Compound	Space group	Theory	Result	lab value
Ba₃Y₂O₆	I4/mmm	HSE06	calculated minimum direct band gap 3.99 eV; calculated Eg^SOC 3.99 eV	-
calcium tellurite	P2₁	HSE06	calculated minimum direct band gap 4.13 eV	-
α-beryllium sulfate	-	HSE06	calculated minimum direct band gap 9.56 eV	-
CuGa₃As₂Te₂	P-4m2	HSE06	calculated minimum direct band gap 0.92 eV	-
Ge₂WO₅	P2₁/c	HSE06	calculated minimum direct band gap 3.24 eV	-
Li₂CdGeS₄	Pmn2₁	r2SCAN+rVV10	calculated minimum direct band gap 2.84 eV	band gap = 3.15 eV
Cu2ZnSnTe2Se2	C2	HSE06	calculated minimum direct band gap 0.67 eV; mass density 5.76 g/cc; E_hull (compound itself excluded from the hull) 21 meV/atom	-
ZrCuSiAs-type LaMnAsO	-	HSE06	calculated minimum direct band gap 1.77 eV	band gap = 1.1 eV (ZrCuSiAs type, approximate value)